Formula & Symmetry & System & Method & Remark & Result \\
\hline
Y$_{8}$C$_{2}$BiSb$_{3}$ & Amm2, no. 38 & - & r2SCAN & - & electronic density of states near the Fermi level (within about 0.4 eV) 0.684 states/eV per atom; mixing energy relative to Y$_{4}$CSb$_{2}$ and Y$_{4}$CBi$_{2}$ in the I4/mmm structure 1.050 meV/atom \\
(100)-oriented Fe$_{4}$HfGe$_{2}$ surface & P4$_{2}$/mnm, no. 136 & 3.5 Å film & HSE12s & doubtful & work function φ 4.3 eV \\
Al$_{2}$Pd & Fm$\bar{3}$m, no. 225 & substitutional lead impurity at the aluminum site, 12.5% Pb & HISS & doubtful & electronic density of states near the Fermi level (within about 0.4 eV) 0.323 states/eV per atom \\
MgCu4Sn-type Ni$_{4}$PrMg & - & neutral magnesium vacancy, 24-atom cell, from the pure elements & PET-OMat-S (machine-learned potential) & - & defect formation enthalpy ΔH$_{f}$ 1.1 eV \\
(100)-oriented Zn$_{6}$Cu$_{2}$Mn surface & C2/m, no. 12 & 10.5 Å film & r²SCAN+rVV10 & not the ground state; doubtful: it includes the strain energy of another functional's geometry & γ$_{surf}$ 1.5 J/m^2 \\
Cd3HgS3Se & Cm & (010) surface, 6.3 Å film & HSE06 & - & computed direct gap E$_{g}$,dir 2.595 eV \\
InPS$_{2}$Se$_{2}$ & C2, no. 5 & - & r2SCAN & - & reciprocal of the direction-averaged inverse hole effective mass 0.679 mₑ \\
Ni3Al2ZnGa & C2/m & - & MACE-MPA-0 (machine-learned potential) & - & transverse sound velocity v$_{t}$ of the polycrystalline aggregate 2.904 km/s; Debye temperature Θ$_{D}$ from the average sound velocity 406.6 K \\
(101)-oriented PdS surface & P4$_{2}$/mmc, no. 131 & 12.1 Å film & PET-MAD-S 1.6 (machine-learned potential) & - & γ$_{surf}$ 0.9 J/m^2 \\
(001)-oriented RhCa$_{2}$N$_{2}$ surface & I4/mmm, no. 139 & 12.2 Å film & optB88-vdW & - & work function φ 2.8 eV \\
(10$\bar{1}$1)-oriented W$_{4}$Nb$_{3}$ surface & R$\bar{3}$m, no. 166 & 7.7 Å film & r2SCAN & - & electronic density of states near the Fermi level (within about 0.2 eV) 0.834 states/eV per atom \\
Ga$_{5}$InPAs$_{5}$ & Cm, no. 8 & - & PET-OMat-S (machine-learned potential) & - & transverse sound velocity v$_{t}$ of the polycrystalline aggregate 2.686 km/s; Debye temperature Θ$_{D}$ from the average sound velocity 306.6 K \\
(11$\bar{2}$0)-oriented GaNiTlF$_{6}$ surface & P312, no. 149 & 5.2 Å film & r²SCAN+rVV10 & - & largest local magnetic moment (spin contribution) 1.715 Bohr magnetons \\
Al$_{2}$B$_{5}$N$_{7}$ & R3m, no. 160 & substitutional carbon impurity at the nitrogen site (site 4 of 7), 3.57% C & DD-RSH-CAM & doubtful: the moment doesn't fit the electron count, so bands are partly filled on this k-mesh & computed widest DOS gap near the Fermi level E$_{F}$ 3.494 eV; computed energy gap between occupied and unoccupied states 0.000 eV; total spin magnetic moment of the cell 0.555 Bohr magnetons; largest local magnetic moment (spin contribution) 0.082 Bohr magnetons \\
W$_{3}$VSe$_{8}$ & Pmm2, no. 25 & neutral tungsten vacancy (site 3 of 3), 24-atom cell & SCAN+rVV10 & - & spin polarization P close to the Fermi level -7.42 %; largest local magnetic moment (spin contribution) 0.872 Bohr magnetons \\
MoRu4Co & P-6m2 & - & PBEsol+DMFT & - & computed bandgap energy 0.0 eV \\
Ta$_{4}$Hf$_{2}$C$_{5}$ & C2/m, no. 12 & substitutional boron impurity at the carbon site (next to 6 Hf), 1 in 15 & HSE06 & - & substitution energy E$_{sub}$ 0.7 eV \\
AgLa$_{4}$Mg$_{3}$ & P4/mmm, no. 123 & neutral lanthanum self-interstitial, 32-atom cell, from the pure elements & PBEsol & - & defect formation enthalpy ΔH$_{f}$ 1.9 eV \\
(101)-oriented AuNi surface & P4/nmm, no. 129 & 10.4 Å film & r2SCAN & - & electronic density of states near the Fermi level (within about 0.2 eV) 0.666 states/eV per atom; spin polarization P close to the Fermi level -52.94 %; largest local magnetic moment (spin contribution) 0.980 Bohr magnetons \\
(010)-oriented ZrBa$_{2}$Li$_{2}$S$_{5}$ surface & C2/m, no. 12 & 4.0 Å film & r²SCAN+rVV10 & - & γ$_{surf}$ 0.6 J/m^2 \\
CuSbSTe & C2/m, no. 12 & - & r²SCAN+D3(BJ) & - & effective mass of electrons 0.10 mₑ \\
Cu$_{3}$Rh & I4/mmm, no. 139 & - & PBEsol+DMFT & - & largest long-lived d-shell local moment in the paramagnetic state 0.140 Bohr magnetons; largest equal-time local magnetic moment of any d shell 1.114 Bohr magnetons; ratio of the quasiparticle effective mass to the band mass 1.153 \\
ScZrIn & P63/mmc & (10-10) surface, 4.3 Å film & vdW-DF2 & doubtful: it includes the strain energy of another functional's geometry & γ$_{surf}$ 1.1 J/m^2 \\
Zr$_{3}$Si$_{5}$C$_{8}$ & P3m1, no. 156 & substitutional arsenic impurity at the carbon site (site 5 of 8), 1 in 24 & r²SCAN+D3(BJ) & - & total spin magnetic moment of the cell 1 Bohr magnetons; largest local magnetic moment (spin contribution) 0.144 Bohr magnetons \\